* Al1 Ge3 Ni4 (Cm): r2SCAN meta-GGA elastic constant (C11) 211 GPa, elastic constant (C12) 110 GPa, elastic constant (C13) 113 GPa, elastic constant (C22) 260 GPa, elastic constant (C23) 103 GPa, elastic constant (C33) 295 GPa
* Mn2 O7 Pt2 (Fd-3m): r2SCAN+U elastic constant (C11) 343 GPa, elastic constant (C12) 105 GPa, elastic constant (C44) 76.5 GPa
* Co2SbTe (P-6m2): r2SCAN meta-GGA elastic constant (C11) 149 GPa, elastic constant (C12) 49.4 GPa, elastic constant (C13) 55.7 GPa, elastic constant (C33) 165 GPa, elastic constant (C44) 54.0 GPa
* ScRu6P4 (P-6m2): r2SCAN meta-GGA elastic constant (C11) 422 GPa, elastic constant (C12) 166 GPa, elastic constant (C13) 193 GPa, elastic constant (C33) 352 GPa, elastic constant (C44) 107 GPa